Simulation summary

transition-state theory on r2SCAN+rVV10 run on 0.50 ML O/Mo(110) in the (2×1) phase (3-fold hollow sites), reaction MoCl5 → MoCl4* + Cl* at a full inhibitor layer of butanethiol (bound by BuSH → C4H9S* + ½ H2; 5.0 per nm²), 1.82 nm² surface unit cell, gas-phase pressure of 10 Pa (remark: not checked against measurements; each molecule is taken to wait as the bound ion; from a constrained structure, not a true saddle; includes a rearrangement of the surface; the adsorbed precursor is ionized, so this holds only at about one per cell; the product can fall back, so it assumes a further step that takes 1 s; with estimated vibrations) finished: log10 of the net rate per site in s⁻¹ at 250 °C, for this reaction in the absence of competing ones = -12.4, log10 of the net rate per site in s⁻¹ at 400 °C, for this reaction in the absence of competing ones = -8.7, log10 of the net rate per site in s⁻¹ at 550 °C, for this reaction in the absence of competing ones = -9.3
transition-state theory on rev-vdW-DF2//r2SCAN+rVV10 run on clean (001) surface of C54-TiSi2, reaction C4H9S* + H2O → BuSH + OH* at a full inhibitor layer of butanethiol (bound by BuSH → C4H9S* + H*; 5.1 per nm²), 1.57 nm² surface unit cell, gas-phase pressure of 10 Pa (remark: r2SCAN+rVV10 missed its lab check on layers' densities and losses; a higher saddle may lie on the way; the loss may only thin the layer; the slab has a lower form) finished: log10 of the net rate per site in s⁻¹ at 150 °C, for this reaction in the absence of competing ones = -1.6, log10 of the net rate per site in s⁻¹ at 250 °C, for this reaction in the absence of competing ones = -1.1, log10 of the net rate per site in s⁻¹ at 350 °C, for this reaction in the absence of competing ones = -0.8, log10 of the net rate per site in s⁻¹ at 450 °C, for this reaction in the absence of competing ones = -0.6
transition-state theory on optB88-vdW//r2SCAN+rVV10 run on clean (100)-oriented TiN surface, reaction Ru(tmm)(CO)3 → Ru(tmm)(CO)2* + CO* (Ru(tmm)(CO)3 = tricarbonyl(trimethylenemethane)ruthenium) at a full inhibitor layer of iodoethane (bound by EtI → C2H5* + I*; 1.7 per nm²), 1.78 nm² surface unit cell, gas-phase pressure of 10 Pa (remark: not checked against measurements; an unconfirmed saddle; its electronic state is in doubt; the product can fall back, so it assumes a further step that takes 1 s; with estimated vibrations) finished: log10 of the net rate per site in s⁻¹ at 150 °C, for this reaction in the absence of competing ones = -0.3, log10 of the net rate per site in s⁻¹ at 250 °C, for this reaction in the absence of competing ones = -0.5, log10 of the net rate per site in s⁻¹ at 350 °C, for this reaction in the absence of competing ones = -2.5
transition-state theory on r2SCAN+rVV10 run on amorphous HfO2 with 6.7 OH per nm², reaction Hf(NMe2)4 → HfC8H24N4(H)* (in which the surface's O-H bond parts, with what it took from the surface in brackets; Hf(NMe2)4 = tetrakis(dimethylamido)hafnium) at a full inhibitor layer of 1-hexyne (bound by BuCCH + OH* → C6H9* + H2O; 5.0 per nm²), less one molecule per cell,, 1.19 nm² cell, gas at 10 Pa (remark: not checked against measurements; from a constrained structure, not a true saddle; one patch of a glass that a learned potential made; the product can fall back, so it assumes a further step that takes 1 s; the top may be a constrained point on the way into the layer; with estimated vibrations) finished: log10 of the net rate per site in s⁻¹ at 150 °C, for this reaction in the absence of competing ones = -11.0, log10 of the net rate per site in s⁻¹ at 250 °C, for this reaction in the absence of competing ones = -12.9, log10 of the net rate per site in s⁻¹ at 350 °C, for this reaction in the absence of competing ones = -14.1
transition-state theory on rev-vdW-DF2//r2SCAN+rVV10 run on clean Ru(0001), reaction CH3S* → CH3* + S* at a full inhibitor layer of methanethiol (bound by MeSH → CH3S* + ½ H2; 6.3 per nm²), 1.57 nm² periodic slab model (remark: r2SCAN+rVV10 missed its lab check on layers' densities and losses; the product can fall back, so it assumes a further step that takes 1 s; the products may lie far above their lowest places; with estimated vibrations) finished: log10 of the net rate per site in s⁻¹ at 150 °C, for this reaction in the absence of competing ones = 0.4, log10 of the net rate per site in s⁻¹ at 350 °C, for this reaction in the absence of competing ones = 0.0, log10 of the net rate per site in s⁻¹ at 450 °C, for this reaction in the absence of competing ones = -0.1
transition-state theory on HSE06-D3(BJ)//r2SCAN+rVV10 run on amorphous MoO3 with 4.1 OH per nm² (a model of molybdenum's native oxide), carrying the product of O-H* + MoO2Br2 → O-MoO2Br* + HBr, reaction MoO2Br* + H2 → (MoO2Br·H2)* (with its H-H bond parted), 1.46 nm² cell, gas at 10 Pa (remark: not checked against measurements; a structure isn't fully relaxed; one patch of a glass that a learned potential made; the path was followed in a higher electronic state; the precursor's own reaction is doubtful; with estimated vibrations) finished: log10 of the net rate per site in s⁻¹ at 150 °C, for this reaction in the absence of competing ones = -18.5, log10 of the net rate per site in s⁻¹ at 250 °C, for this reaction in the absence of competing ones = -14.5, log10 of the net rate per site in s⁻¹ at 350 °C, for this reaction in the absence of competing ones = -11.8, log10 of the net rate per site in s⁻¹ at 450 °C, for this reaction in the absence of competing ones = -9.8
transition-state theory on r2SCAN+rVV10 run on clean Cu(111), reaction Ru(tmm)(CO)3 → Ru(tmm)(CO)2* + CO* (Ru(tmm)(CO)3 = tricarbonyl(trimethylenemethane)ruthenium) at a full inhibitor layer of imidazole (bound by imidazole → C3H3N2* + ½ H2; 6.1 per nm²), 1.48 nm² surface unit cell, gas-phase pressure of 10 Pa (remark: not checked against measurements; a higher saddle may lie on the way; a product has no bond to the surface, and might desorb; a surface atom is drawn up, over an unknown barrier; from a constrained structure, not a true saddle; the product can fall back, so it assumes a further step that takes 1 s; with estimated vibrations) finished: log10 of the net rate per site in s⁻¹ at 150 °C, for this reaction in the absence of competing ones = -32.0, log10 of the net rate per site in s⁻¹ at 250 °C, for this reaction in the absence of competing ones = -28.4, log10 of the net rate per site in s⁻¹ at 350 °C, for this reaction in the absence of competing ones = -25.9
transition-state theory on ωB97M-V//r2SCAN+rVV10 run on amorphous SiO2 film surface with an areal OH density of 4.1/nm², reaction O-[C3H9Si]* + CoCp(CO)2 → O-Co(CO)2* + [C3H9Si]C5H5 (CoCp(CO)2 = dicarbonyl(cyclopentadienyl)cobalt) at a full inhibitor layer of (dimethylamino)trimethylsilane (bound by SiMe3(NMe2) + H* → SiC3H9* + C2H7N; 2.8 per nm²), less one molecule per cell,, 1.45 nm² surface unit cell, gas-phase pressure of 10 Pa (remark: not checked against measurements; from a constrained structure, not a true saddle; one patch of a glass that a learned potential made; the final products' energy is unknown; the slab has a lower form; with estimated vibrations) finished: log10 of the net rate per site in s⁻¹ at 150 °C, for this reaction in the absence of competing ones = -42.1, log10 of the net rate per site in s⁻¹ at 250 °C, for this reaction in the absence of competing ones = -34.1, log10 of the net rate per site in s⁻¹ at 350 °C, for this reaction in the absence of competing ones = -28.7
transition-state theory on r2SCAN+rVV10 run on Si0.5Ge0.5(100) with Si–Ge dimers each carrying OH on the Si and H on the Ge, the OH alternating sides along the row, reaction O-H* + HfCl4 → O-HfCl3* + HCl, 1.22 nm² surface unit cell, gas-phase pressure of 10 Pa (remark: this method missed its lab check on sticking probabilities; one random arrangement of the alloy) finished: log10 of the net rate per site in s⁻¹ at 150 °C, for this reaction in the absence of competing ones = 4.1, log10 of the net rate per site in s⁻¹ at 250 °C, for this reaction in the absence of competing ones = 4.0, log10 of the net rate per site in s⁻¹ at 350 °C, for this reaction in the absence of competing ones = 3.6, log10 of the net rate per site in s⁻¹ at 450 °C, for this reaction in the absence of competing ones = 3.2
transition-state theory on r2SCAN+rVV10 run on clean Co(0001), reaction C2H3O2* + H2O → AcOH + OH* at a full inhibitor layer of acetic acid (bound by AcOH → C2H3O2* + ½ H2; 6.8 per nm²), 1.47 nm² surface unit cell, gas-phase pressure of 10 Pa (remark: this method missed its lab check on layers' densities and losses; an upper limit; from a constrained structure, not a true saddle; other bonds change too; with estimated vibrations) finished: log10 of the net rate per site in s⁻¹ at 150 °C, for this reaction in the absence of competing ones = 1.4, log10 of the net rate per site in s⁻¹ at 250 °C, for this reaction in the absence of competing ones = 2.0, log10 of the net rate per site in s⁻¹ at 350 °C, for this reaction in the absence of competing ones = 2.3, log10 of the net rate per site in s⁻¹ at 450 °C, for this reaction in the absence of competing ones = 2.5
transition-state theory on optB88-vdW//r2SCAN+rVV10 run on bare W(110), reaction [C2H6N]* + HfI4 → I* + [C2H6N]HfI3 at a full inhibitor layer of bis(dimethylamino)dimethylsilane (bound by SiMe2(NMe2)2 → SiC4H12N* + C2H6N*; 1.3 per nm²), 1.48 nm² cell, gas at 10 Pa (remark: not checked against measurements; an unconfirmed saddle; with estimated vibrations) finished: log10 of the net rate per site in s⁻¹ at 250 °C, for this reaction in the absence of competing ones = -3.7, log10 of the net rate per site in s⁻¹ at 350 °C, for this reaction in the absence of competing ones = -3.4
transition-state theory on r2SCAN+rVV10 run on Si(100)-(2×1), with one H on each dimer atom, carrying the product of Si-H* + Ru(cymene)(chd) → Si-Ru(cymene)(chd·H)*, reaction Ru(cymene)(chd·H)* + H2 → RuH(cymene)* + chd·H2, 1.18 nm² cell, gas at 10 Pa (remark: not checked against measurements; a lower path may exist; the precursor's own reaction is doubtful; the saddle may be that of another motion) finished: log10 of the net rate per site in s⁻¹ at 150 °C, for this reaction in the absence of competing ones = -7.0, log10 of the net rate per site in s⁻¹ at 250 °C, for this reaction in the absence of competing ones = -4.7, log10 of the net rate per site in s⁻¹ at 350 °C, for this reaction in the absence of competing ones = -3.1, log10 of the net rate per site in s⁻¹ at 450 °C, for this reaction in the absence of competing ones = -1.9